First-principles data

- bare Si(001) slab with the (2×1) reconstruction, band of the P-H stretch of PH2 bonded to Ge (one mode per cell) at the reacting site after the step PH3(g) → PH2* + H* (at the two atoms of one dimer (bare Ge and bare Ge)), 2.4 nm² surface cell: GGA-PBEsol (remark: not checked against measurements; the product may have lower forms; rough, from few k-points) integrated IR absorption intensity per cell, summed over both in-plane polarisations 3.7 km/mol
- OH-terminated α-Al2O3(0001) with 15.3 bridging OH nm⁻², band of the O-H stretch of hydrogen-bonded OH bonded to two Al (one mode per cell) at the reacting site before the step O-H* + MoF6 → O-MoF5* + HF, 1.4 nm² surface cell: GGA-PBEsol (remark: not checked against measurements) infrared intensity per cell for polarization perpendicular to the surface 0.3 km/mol
- uncovered (110) face of molybdenum, band of the rock of CH3 bonded to C (mixed with the twist of CH2 bonded to C and S; the higher in wavenumber of 2 such; one mode per cell) at the reacting site after the step EtSH → SEt* + H* (EtSH dissociates at a bond to H), 1.1 nm² surface cell: GGA-PBEsol (remark: not checked against measurements; the product may have lower forms) infrared intensity per cell for polarization perpendicular to the surface 0.0 km/mol
- α-cristobalite SiO2(101) slab bearing 4.9 NH2 per square nanometer of surface, band of the symmetric N-H stretch of weakly hydrogen-bonded NH2 bonded to Si (the lower in wavenumber of 2 such; 4 modes per cell) at the reacting site before the step N-H* + HfCl4 → N-HfCl3* + HCl, 1.6 nm² surface cell: r²SCAN+rVV10 (remark: not checked against measurements; one of several forms of this termination) infrared intensity per cell for polarization perpendicular to the surface 17 km/mol
- β-Si3N4(0001) with 6.0 NH2 and 6.0 NH per nm², band of the rock of CH3 bonded to N (the highest in wavenumber of 3 such; 3 modes per cell) at the reacting site after the step N-H* + Hf(NMe2)4 → N-Hf(NMe2)3* + HNMe2, 1.5 nm² cell: GGA-PBEsol (remark: not checked against measurements; the product may have lower forms; rough, from few k-points) integrated IR absorption intensity per cell, summed over both in-plane polarisations 160 km/mol
- bare monoclinic HfO2 (-111) slab, band of the antisymmetric C-H stretch of CH3 bonded to Si (6 modes per cell) at the reacting site after the step SiMe3(NMe2) → SiMe3* + NMe2*, 1.3 nm² surface cell: r²SCAN+rVV10 (remark: not checked against measurements; the product may have lower forms) infrared intensity per cell for polarization perpendicular to the surface 23 km/mol
- hydroxylated MgO(111), with 13.1 bridging OH per nm², band of the O-H stretch of hydrogen-bonded OH bonded to three Mg (2 modes per cell) at the reacting site after the step O-H* + MoO2Cl2 → O-MoO2Cl* + HCl, 0.9 nm² cell: GGA-PBEsol (remark: not checked against measurements; the product may have lower forms; rough, from few k-points) integrated IR absorption intensity per cell, summed over both in-plane polarisations 460 km/mol
- (010) facet of beta-phase Ga2O3 hydroxylated to 5.8 terminal and 5.8 bridging OH sites per nm², band of the Ga-O stretch of OH bonded to Ga (the 3rd highest in wavenumber of 3 such; 2 modes per cell), 1.4 nm² surface cell: GGA-PBEsol (remark: not checked against measurements; rough, from few k-points) integrated IR absorption intensity per cell, summed over both in-plane polarisations 210 km/mol
- H-passivated Ge(100)-2×1 surface made up of H–Ge–Ge–H dimers, band of the rock of CH3 bonded to Si (the highest in wavenumber of 3 such; 3 modes per cell) at the reacting site after the step Ge-H* + SiMe3(NMe2) → Ge-SiMe3* + HNMe2, 1.3 nm² surface cell: GGA-PBEsol (remark: not checked against measurements; the product may have lower forms) infrared intensity per cell for polarization perpendicular to the surface 82 km/mol